DFT results

- the reaction Ru(CO)4* → Ru(CO)3* + CO* on Ru(0001) precovered with 3.9 H per nm², 1.02 nm² cell: optB88-vdW//rev-vdW-DF2 (remark: the same calculation in rev-vdW-DF2 missed its lab check on clean surfaces' barriers; the search may have missed a lower arrangement of the layer; an earlier saddle may be higher) transition-state energy referenced to the vapour-phase reactant -3.68 eV
- reaction RhCp(CO)2* → RhCp(CO)* + CO* on Rh(111) precovered with 1.3 (Cp) per nm², 1.57 nm² cell: optB88-vdW//rev-vdW-DF2 (remark: the same calculation in rev-vdW-DF2 missed its lab check on clean surfaces' barriers) transition-state energy referenced to the vapour-phase reactant -3.16 eV
- O–Si bond scission in adsorbed SiO on Mo(110) with an O precoverage of 10.7 × 10^14 cm⁻², 1.12 nm² cell: r2SCAN+rVV10//rev-vdW-DF2 (remark: the same calculation in rev-vdW-DF2 missed its lab check on clean surfaces' barriers; the layer has a lower arrangement that the search missed; the saddle has no imaginary mode on a rigid slab; the layer rearranges into a higher form than its reference, and a lower one may exist; any barrier to entering the layer is left out) transition-state energy referenced to the vapour-phase reactant -2.43 eV